At the r2SCAN+rVV10 level, a C atom (in C16H41HfN4; bonded to 3 H and C; 3.0 Å above the adsorbate-free surface's top heavy atom; one of 7 alike) of reacted Hf(NEt2)4 (turned into C16H41HfN4 (with H from the slab, on O)) on α-cristobalite SiO2(101) with 4.9 single silanols per nm² (coverage 0.61 per nm²) (remark: other products may be lower) shows a bonded C–H distance of 1.09 angstrom and a C–C bond length of 1.52 angstrom.